formula	case	method	remark	bond dissociation energy D_0 [eV]
the gas-phase dissociation SiMe(OH)3 → Si(OH)3 + CH3	-	B2GP-PLYP-D3(BJ)//ωB97X-D3(BJ)	not checked against measurements	4.05
the gas-phase dissociation RhH2Cl → RhHCl + H	-	CCSD(T)//ωB97X-D3(BJ)	not checked against measurements; a species has a lower, rearranged form	2.81
gas-phase dissociation AlCl(OiPr) → AlCl + OiPr	-	CCSD(T)//ωB97X-D3(BJ)	not checked against measurements	2.92
vapor-phase HfCl(OH) splitting into neutral HfCl and OH fragments	-	PBE0-D3(BJ)//ωB97X-D3(BJ)	not checked against measurements; the spin-orbit correction may lower a closed shell slightly too much	5.60
gas-phase dissociation WO(OMe)2 → WO(OMe) + OCH3	-	r²SCAN-D4//ωB97X-D3(BJ)	not checked against measurements	4.68
gas-phase dissociation VCp2 → VCp + Cp	-	r²SCAN-D4//ωB97X-D3(BJ)	not checked against measurements	4.98
vapor-phase BF(NH₂) splitting into neutral BF and NH₂ fragments	-	B2GP-PLYP-D3(BJ)//ωB97X-D3(BJ)	not checked against measurements	3.43
RuI + I channel of gas-phase RuI₂ dissociation	-	CCSD(T)//ωB97X-D3(BJ)	not checked against measurements; includes a large, rough spin-orbit shift	2.74
loss of one Ni atom from Ni(OH) to give OH in the gas phase	-	r²SCAN-D4//ωB97X-D3(BJ)	not checked against measurements; the double hybrid and the other functionals disagree; an electronic state is unsure	3.42
GaCl(OSiH₃) + Cl channel of gas-phase GaCl₂(OSiH₃) dissociation	-	CCSD(T)//ωB97X-D3(BJ)	not checked against measurements	4.22
gas-phase dissociation WCp(NO) → WCp + NO	-	ωB97M-V//ωB97X-D3(BJ)	not checked against measurements; a ground state's spin is unsure; spin-contaminated; a structure keeps a stray imaginary mode	3.64
loss of one Ni atom from Ni(O₂CH) to give O₂CH in the gas phase	-	ωB97M-V//ωB97X-D3(BJ)	not checked against measurements	4.21
gas-phase dissociation Rh(thd)(CO)2 → Rh(CO)2 + thd	thd: 2,2,6,6-tetramethyl-3,5-heptanedionato	ωB97M-V//ωB97X-D3(BJ)	not checked against measurements	4.21
the gas-phase dissociation GaCl2(AsH3) → GaCl(AsH3) + Cl	-	CCSD(T)//ωB97X-D3(BJ)	not checked against measurements	2.20
vapor-phase Ir(CO)(PH₃) splitting into neutral Ir(CO) and PH₃ fragments	-	CCSD(T)//ωB97X-D3(BJ)	not checked against measurements	1.77
Ta(OH)₂ + O channel of gas-phase TaO(OH)₂ dissociation	-	B2GP-PLYP-D3(BJ)//ωB97X-D3(BJ)	not checked against measurements; a ground state's spin is unsure; spin-contaminated	7.98
gas-phase dissociation Ta(tBu)Cl4 → TaCl4 + tBu	-	ωB97M-V//ωB97X-D3(BJ)	not checked against measurements	1.84
Mo(O)H + O channel of gas-phase MoO₂H dissociation	-	r²SCAN-D4//ωB97X-D3(BJ)	not checked against measurements	6.68
gas-phase dissociation IrCp(NCMe) → IrCp + MeCN	NCMe: acetonitrile	r²SCAN-D4//ωB97X-D3(BJ)	not checked against measurements	2.00
the gas-phase dissociation InO(OH) → InO + OH	-	CCSD(T)//ωB97X-D3(BJ)	not checked against measurements	3.14
the gas-phase dissociation FeH(CO) → FeH + CO	-	ωB97M-V//ωB97X-D3(BJ)	not checked against measurements; unsure, as CCSD(T) disagrees	1.12
gas-phase dissociation AlCl2(dmp) → AlCl2 + dmp	dmp: 3-dimethylaminopropyl	ωB97M-V//ωB97X-D3(BJ)	not checked against measurements	4.86
the gas-phase dissociation SiHClI2 → SiClI2 + H	-	B2GP-PLYP-D3(BJ)//ωB97X-D3(BJ)	not checked against measurements	3.52
gas-phase dissociation GaMeF2 → GaF2 + CH3	-	B2GP-PLYP-D3(BJ)//ωB97X-D3(BJ)	not checked against measurements	3.28